Simulation summary

With WC, we obtain for PtCuAl [P-3m1] a mean density of states in a window of roughly ±0.2 eV centred on EF of 0.310 states/eV per atom.